Calculated properties

[transition-state theory with Eckart tunneling on ωB97M-V//ωB97X-D3(BJ)] gas-phase protolysis NiCp(NO) + CH3OH → Ni(CH3O)(NO) + CpH (remark: this method missed its lab check on rates; spin-contaminated): log10 of the rate constant in cm³ molecule⁻¹ s⁻¹ (100 °C, high-pressure limit) = -28.5, log10 of the rate constant in cm³ molecule⁻¹ s⁻¹ (200 °C, high-pressure limit) = -25.2, log10 of the rate constant in cm³ molecule⁻¹ s⁻¹ (300 °C, high-pressure limit) = -23.1, log10 of the rate constant in cm³ molecule⁻¹ s⁻¹ (400 °C, high-pressure limit) = -21.5
[r2SCAN molecular dynamics] HF-modified (0.7 nm⁻²) reconstructed a-SiO2 surface with OH, recoil ejection of SiF(OH) from the surface, kick along the outward normal to the group SiF(OH) as a whole, which has 2 Si-O bonds to the surface and whose Si lies 2.58 Å below the highest atom, 1.45 nm² cell at 0 K, one trajectory after a recoil of 15.68 eV, the departing fragment being the kicked atoms with any ligands that hung on them, less any that have broken away (remark: a learned potential made the glass): magnetic moment within the departing fragment's atomic spheres (at 7.88 fs) = 0.00 μB, magnetic moment within the departing fragment's atomic spheres (at 17.37 fs) = 0.00 μB, magnetic moment within the departing fragment's atomic spheres (at 29.22 fs) = 0.00 μB, magnetic moment within the departing fragment's atomic spheres (at 46.73 fs) = 0.00 μB, magnetic moment within the departing fragment's atomic spheres (at 75.65 fs) = 0.00 μB, magnetic moment within the departing fragment's atomic spheres (at 110.39 fs) = 0.00 μB
[hybrid DFT (HSE06)] 4H-silicon carbide, Al-on-Si substitution complexed with a B-on-C substitution, 4H polytype, charge +1, spin 1/2, on the hexagonal site of Si and the quasi-cubic site of C, about Cs symmetry (remark: this charge is never the stable one; probably depends on the cell's size): net spin on all the Al atoms = 0.00 electrons, net spin on all the B atoms = 0.17 electrons, net spin on all the C atoms = 0.74 electrons, net spin on all the Si atoms = 0.09 electrons
[r2SCAN+rVV10] a single Ti adatom on bare C54-TiSi2(001) (remark: this method missed its lab check on metal adatoms; the adatom is metastable, as it's lower once it enters or rearranges the surface; the thin slab distorts; the surface is metastable, as it has a lower form): adsorption energy from the free atom (negative if bound) = -4.468 eV
[rev-vdW-DF2] clean anatase TiO2(101) surface, ordered monolayer of C6H6O (R-OH → RO* + H*, R = phenyl, H* on a surface anion), 5.17 molecules per nm², 2 per cell (remark: this kind of calculation missed its lab check; such changes were mostly too negative): change in work function on coating (the step in the vacuum level, with no band bending) = -1.68 eV
[HISS] near-interface oxygen vacancy in the Al2O3/Ga-terminated GaAs(001) stack, 0.1 Å into the amorphous Al2O3 from interface 2, the lower cation-terminated (001) face of GaAs against Al2O3, at a site bonded to 1 Al + 2 Ga (remark: one site in one model; a lower structure may be missing; the same calculation in HSE06 missed its lab check): effective correlation energy U (charge +1) = -0.83 eV
[DD-r2SCAN] HfZrO4 (Pc), vacancy of O next to a vacancy of O, on the O site with 2 Hf + 1 Zr neighbours at a mean 2.11 Å and the O site with 2 Hf + 2 Zr neighbours at a mean 2.19 Å, net spin 0 μB at charge -2 and 1 μB at charge -3 (remark: one charge is never the lowest (negative U)): transition level above valence band (-2/-3) = 5.73 eV, transition level below conduction band (-2/-3) = 0.60 eV
[r2SCAN on HSE06 geometries] monoclinic hafnia (P21/c, #14), Mg-on-Hf substitution complexed with a N-on-O substitution, charge 0, spin 1/2, on the O site with 3 Hf at a mean 2.08 Å, about C1 symmetry, nucleus: Mg with 6 O at 2.01 to 2.29 Å and 1 N at 2.37 Å, part of the defect, 2.37 Å from the atom with the most spin: quadrupole coupling eQVzz/h of ²⁵Mg = 5.48 MHz, net spin on the atom (in its Voronoi cell) = 0.011 electrons
[harmonic transition-state theory on optB88-vdW//rev-vdW-DF2] reaction MoHCp(CO)* → MoH(Cp)* + CO* on Mo(110) (remark: the same calculation in rev-vdW-DF2 missed its lab check on barriers; only an estimate, as no saddle converged): log10 of the forward rate constant in s⁻¹ (200 °C) = 3.9, log10 of the forward rate constant in s⁻¹ (300 °C) = 5.6, log10 of the forward rate constant in s⁻¹ (400 °C) = 6.7
[a collision-limit estimate on ωB97M(2)//PBE0-D3(BJ)] gas-phase reaction Al(GeH3)Cl2 → AlCl2 + GeH3 (remark: not checked against measurements): log10 of an upper bound on the high-pressure rate constant in s⁻¹ (200 °C) = -14.2, log10 of an upper bound on the high-pressure rate constant in s⁻¹ (300 °C) = -8.6, log10 of an upper bound on the high-pressure rate constant in s⁻¹ (400 °C) = -4.7
[DD-PBE0 on HSE06 geometries] gallium nitride, Zn-on-Ga substitution complexed with a Ga monovacancy, charge -1, spin 3/2, about C1 symmetry, nucleus: Ga with 4 N at 1.93 to 1.95 Å, 3.86 Å from the atom with the most spin: quadrupole coupling eQVzz/h of ⁶⁹Ga = 10.7 MHz, net spin on the atom (in its Voronoi cell) = -0.003 electrons
[DFT (r2SCAN)] non-crystalline In-Ga oxide of metal composition In:Ga = 1:5, O atom (bonded to 1 In and 2 Ga; 1.81 Å from the defect) at an O vacancy holding two H (charge +2; as one H on metal and a hydroxyl; the missing O was bonded to 1 In and 2 Ga; nearest metals Ga at 1.8 Å, Ga at 1.9 Å, In at 2.3 Å, Ga at 3.1 Å and Ga at 3.3 Å) (remark: such values missed their lab check; a learned potential made the glass): quadrupole coupling C_Q of ¹⁷O = -4.75 MHz, field-gradient asymmetry η = 0.48